First-principles data

Q: What does PBEsol give for a neutral Zr vacancy (17-fold site) in Zr5Sn3C [P63/mcm] (calculated in a cell of 36 atoms) (remark: doubtful: the average over energy may be far from the value at the Fermi level itself, and can even change the other way)?
A: The density of states within about 0.4 eV of the Fermi energy is 0.591 states/eV per atom.

Task: estimate the AM05 result for CdZn3S2Se2 [P-4m2].
Answer: theoretical width of the largest electronic gap close to EF 1.283 eV and theoretical E_LUMO − E_HOMO 1.283 eV